We ran DFT-r2SCAN on δ-Gd6UO12 and found that its sizes of spin moments (with spin-orbit coupling, Gd) is 6.81 μB.
When CuCm2O4 (I4/mmm) is calculated with r²SCAN+U, the sizes of spin moments (with spin-orbit coupling, Cu) is 0.49 μB and the sizes of spin moments (with spin-orbit coupling, Cm) is 6.14 μB.
When MnNi2Pt9 (P4/mmm, no. 123) is calculated with DFT-r2SCAN, the sizes of spin moments (with spin-orbit coupling, Mn) is 4.03 μB, the sizes of spin moments (with spin-orbit coupling, Ni) is 0.95 μB, the sizes of spin moments (with spin-orbit coupling, Pt) is 0.19 μB and the net spin moment (with spin-orbit coupling) is 7.50 μB per formula unit.
When Rh5Pt12Ag (C2/m, no. 12) is calculated with DFT-r2SCAN, the sizes of spin moments (with spin-orbit coupling, Rh) is 0.81 μB, the sizes of spin moments (with spin-orbit coupling, Pt) is 0.27 μB and the net spin moment (with spin-orbit coupling) is 7.10 μB per formula unit.
When RuPt4 (I4/m, no. 87) is calculated with DFT-r2SCAN, the sizes of spin moments (with spin-orbit coupling, Ru) is 0.53 μB and the net spin moment (with spin-orbit coupling) is 0.77 μB per formula unit.
We ran DFT-r2SCAN on Hf2V3Fe (P63/mmc, no. 194) and found that its sizes of spin moments (with spin-orbit coupling, V) is 0.63 μB and its sizes of spin moments (with spin-orbit coupling, Fe) is 1.75 μB.
We ran DFT-r2SCAN on Sc5Co2AuIn2 (P4/mbm, no. 127) and found that its sizes of spin moments (with spin-orbit coupling, Co) is 0.73 μB.
When double perovskite Sr2YIrO6 (P21/c, no. 14) is calculated with DFT-r2SCAN, the sizes of spin moments (with spin-orbit coupling, Ir) is 0.75 μB and the net spin moment (with spin-orbit coupling) is 1.75 μB per formula unit.
We ran DFT-r2SCAN on NaPaNp2O8 (C2) and found that its sizes of spin moments (with spin-orbit coupling, Np) is 1.63 μB.
When PbIn2CrF8 (P-1) is calculated with r²SCAN+U, the sizes of spin moments (with spin-orbit coupling, Cr) is 3.03 μB and the net spin moment (with spin-orbit coupling) is 4.00 μB per formula unit.
We ran r²SCAN+rVV10 on CsPuS2 (R-3m, no. 166) and found that its sizes of spin moments (with spin-orbit coupling, Pu) is 4.57 μB and its net spin moment (with spin-orbit coupling) is 4.85 μB per formula unit.
When RhPd9Pt2 (P4/mmm, no. 123) is calculated with DFT-r2SCAN, the sizes of spin moments (with spin-orbit coupling, Rh) is 1.22 μB, the sizes of spin moments (with spin-orbit coupling, Pt) is 0.26 μB and the net spin moment (with spin-orbit coupling) is 4.57 μB per formula unit.
When Ca2UHfN4 (P2/m) is calculated with DFT-r2SCAN, the sizes of spin moments (with spin-orbit coupling, U) is 1.18 μB and the net spin moment (with spin-orbit coupling) is 1.65 μB per formula unit.
When RbMgNpTe3 (Cmcm, no. 63) is calculated with r²SCAN+rVV10, the sizes of spin moments (with spin-orbit coupling, Np) is 3.72 μB and the net spin moment (with spin-orbit coupling) is 3.88 μB per formula unit.
When K3Cd2PuO6 (C2/m, no. 12) is calculated with DFT-r2SCAN, the sizes of spin moments (with spin-orbit coupling, Pu) is 2.60 μB.
When Ag3UI2Cl6 (C2/m, no. 12) is calculated with r²SCAN+U, the sizes of spin moments (with spin-orbit coupling, U) is 1.05 μB and the net spin moment (with spin-orbit coupling) is 0.93 μB per formula unit.